First-principles data

compound, system, theory, remark, quadrupole coupling C_Q of ¹¹⁵In [MHz]
amorphous InGaZnO4 of low density (4.75 g/cm³), "In atom (bonded to 5 O; to 6 O without the defect; 2.43 Å from the defect) at an O vacancy (charge +2; the missing O was bonded to 1 In and 2 Ga; nearest metals Ga at 1.9 Å, Ga at 2.0 Å, In at 2.4 Å, Ga at 3.3 Å and Ga at 3.5 Å)", LAK on r²SCAN geometries, "such values missed their lab check, which had only other elements; a learned potential made the glass", -69